Sr5Ca2 (010) surface (C2/m), slab thickness = 8.7 Å | rev-vdW-DF2 | E_vac − EF: 2.5 eV
Pb3O4 (100) surface (Pbam), slab thickness = 17.0 Å | vdW-DF3-opt1 | ionization potential (IP): 6.2 eV
ordered LaGa0.8Al0.2 (P4/mmm) | DFT-LDA | DOS near EF (about ±0.4 eV): 0.656 states/eV per atom
Hf2NbC3 (10-10) surface (P-3m1), slab thickness = 5.6 Å | HSE06 hybrid DFT | theoretical energy gap: 0.0 eV
La2Y4Sn3O2 (101) surface (I4/mmm), slab thickness = 9.1 Å | r2SCAN+rVV10 | conduction band minimum below the vacuum level: 2.7 eV
MgPb4Se5 (C2/m), neutral vacancy on the Se sublattice (V_Se) (site 3 of 3), supercell size: 30 atoms | r2SCAN0 (remark: doubtful) | theoretical largest Eg near the Fermi energy: 1.026 eV
Zr7C2N5 (C2/m), neutral H interstitial defect (H_i), pure-element reservoirs, 42-atom supercell | r2SCAN meta-GGA | formation energy E_f: 1.2 eV
MgCd3Hg3Te7 (Cm), neutral Te-on-Hg antisite (site 3 of 3), 42-atom cell | DFT-LDA | theoretical largest Eg near the Fermi energy: 0.322 eV | theoretical energy gap between occupied and unoccupied states: 0.322 eV
Ti2MoAl (P4/mmm) | r2SCAN meta-GGA | DOS near EF (about ±0.4 eV): 0.663 states/eV per atom
MnBSi (010) surface (P21/m), slab thickness = 5.7 Å | DFT (PBEsol) | net spin moment: 0.2 μB/atom
CaSb2O4 (C2/m), isolated sheet, 2L | r2SCAN+rVV10 | conduction band minimum below the vacuum level: 2.1 eV
Pt4Pd5Zn4 (110) surface (I4/m), slab thickness = 6.8 Å | r2SCAN meta-GGA | γ_surf: 1.8 J/m²
CaTi2O4 (Cmcm) | r2SCAN+SOC | DOS near EF (about ±0.4 eV): 0.416 states/eV per atom
NaCuP6O16 (C2/m) | DSH | theoretical energy gap: 7.0 eV
AuInBi (11-20) surface (P63mc), slab thickness = 9.0 Å | HSE06 hybrid DFT (remark: doubtful: it includes the strain energy of another functional's geometry) | γ_surf: 0.3 J/m²
CsRbTe3 (Cc), neutral vacancy on the Te sublattice (V_Te) (site 3 of 3), pure-element reservoirs, 30-atom supercell | SevenNet-l3i5 (machine-learned potential) | formation energy E_f: 0.0 eV
MoCr, (110) film, about 10 Å thick, with W for the outermost Cr | v2-sregTM | DOS near EF (about ±0.2 eV): 0.861 states/eV per atom
ScZrZn2 (Fm-3m) | HSE06 hybrid DFT (remark: doubtful: it includes the strain energy of another functional's geometry) | E_form: -0.3 eV per atom
Ac2Cu2O5 (110) surface (C2/m), slab thickness = 7.8 Å | HISS | theoretical energy gap: 2.3 eV
CsCuC2 (P42/mmc), neutral vacancy on the Cu sublattice (V_Cu), pure-element reservoirs, 32-atom supercell | DFT-LDA (remark: doubtful: it includes the strain energy of another functional's geometry) | formation energy E_f: 3.6 eV
In2Al2NP3 (P3m1), (11-20) surface, 5.8 Å film | HSE06 hybrid DFT | theoretical energy gap: 1.9 eV
Ga6PSb5 (Pmm2), Ga-site In (In_Ga) (site 3 of 4), substituted fraction x = 1/24 | r2SCAN meta-GGA | unit-cell parameter a: 4.267 Å | lattice constant b: 12.85 Å | lattice parameter c: 6.012 Å | ⟨dNN⟩ (dopant site, 4-fold coordination): 2.768 Å | per-atom volume change ΔV/V0: 0.888 %
Sc2Rh4ZnGa (P4/mmm), neutral antisite Rh on the Sc sublattice (Rh_Sc) (site 1 of 2), pure-element reservoirs, 32-atom supercell | r2SCAN+SOC (remark: doubtful: it includes the strain energy of another functional's geometry) | formation energy E_f: 2.9 eV
Fe3N2 (001) surface (Pnma), slab thickness = 16.5 Å | DFT (PBEsol) | net spin moment: 1.0 μB/atom